Computed values

Task: estimate the BEEF-vdW result for GaHfPt (P6_3/mmc, #194).
Answer: volume 17.2 Å³/atom